First-principles data

At the HSE06 on r²SCAN geometries level, an In atom (bonded to 5 O at 2.07 to 2.21 Å) in In2O3 in the amorphous state (melt-quench model no. 1, without defects) (remark: such values missed their lab check, which had only other elements; a learned potential made the glass) shows a ¹¹⁵In NQCC (C_Q) of 154 MHz.
According to r2SCAN, Cu (Fm-3m, #225) (compressive loading in the [111] direction, uniaxial stress state) has a ΔV/V0 at a compressive strain of 0.8% of -0.4 %, a ΔV/V0 at a compressive strain of 2% of -0.9 %, a ΔV/V0 at a compressive strain of 4% of -1.6 %, a ΔV/V0 at a compressive strain of 6% of -2.1 %, a ΔV/V0 at a compressive strain of 8% of -2.4 % and a ΔV/V0 at a compressive strain of 10% of -2.3 %.
At the r²SCAN+rVV10 level, one Bi atom on substrate-free monolayer 1H-MoSe2 with a Mo-centred vacancy including three of its first-shell Se atoms (cut from the top face) (remark: not checked against measurements; leaving the opening costs more) shows a through-layer migration barrier for an atom landing on the upper face, relative to its landing site of 1.35 eV and an out-of-plane diffusion barrier across the sheet from the bottom side, from the landing site of 1.28 eV.
At the r2SCAN level, the silicon adatom on the Lu termination of CrB-type LuSi(010) (bulk-truncated surface, most stable termination) (remark: this method missed its lab check on pure metals' adatoms; this ideal face wouldn't be stable in equilibrium) shows a migration energy along [001] of 1.29 eV and an activation energy for migration across [001] of 2.19 eV.
According to CCSD(T)//ωB97X-D3(BJ), the gas-phase dissociative ionization e⁻ + MoHCl2 → MoCl2 + H⁺ + 2 e⁻ (remark: not checked against measurements) has a thermodynamic energy threshold E_thr at 0 K of 16.06 eV.
According to RPBE, Ru divacancy in Ru (P63/mmc, #194) (remark: the same calculation in r2SCAN missed its lab check on diffusion in compounds, but not in pure metals) has an E_form of 5.11 eV.
According to RPBE at r²SCAN's lattice, C on Si's site next to interstitial H in α-quartz SiO2 (P3221) (charge +1, C1 symmetry, local vibrational mode: the highest of 6, mainly a stretch of O-H) has a harmonic wavenumber of 3626 cm⁻¹.
According to LDA, Sr2TiO4 in the Ruddlesden-Popper structure (film with -1% equibiaxial strain in the (001) plane, I4/mmm symmetry, Ruddlesden-Popper prototype cell axes, a ≤ b) (remark: not checked against measurements) has an a-axis lattice constant of 3.796 Å, a lattice constant b of 3.796 Å, a c-axis lattice constant of 12.460 Å, a unit-cell volume per formula unit (V/Z) of 89.77 Å³ and an average cation–anion–cation bond angle between linked octahedra of 180.0 °.